Calculated properties

Q: What does r²SCAN give for YTi2N3 (space group I4/mmm) (at 3 GPa)?
A: The relative volume change is -1.324 %.

Q: What does r2SCAN+D3(BJ) give for HfZr2Se3Te3 (space group P3m1) (at 1.5 GPa)?
A: The relative volume change is -4.524 %.

Task: estimate the HSE result for CdZn3S3Te (space group P3m1) (at 2 GPa).
Answer: relative volume change -3.029 %

Q: What does r²SCAN give for ordered Cs1.5Rb0.5S (space group P-4m2) (at 1.5 GPa)?
A: The relative volume change is -7.678 %.

Task: estimate the r²SCAN result for ScInAl2N4 (space group R-3m) (at 10 GPa).
Answer: relative volume change -3.898 %

Q: What does r²SCAN give for RbSrCaO6I (space group R3) (at 10 GPa)?
A: The relative volume change is -11.59 %.

Q: What does r²SCAN give for ordered AlP0.5Sb0.5 (space group R3m) (at 4 GPa)?
A: The relative volume change is -5.115 %.

Task: estimate the r²SCAN result for ordered AlAs0.2Sb0.8 (space group R3m) (at 1.5 GPa).
Answer: relative volume change -2.401 %